Calculated properties

r2SCAN+rVV10 gives Ac(SH)S (P21/c) an atomic volume of 24.9 Å³ per atom.
r²SCAN gives LaRh₂Ga₃ (P6/mmm) an atomic volume of 17.9 Å³ per atom.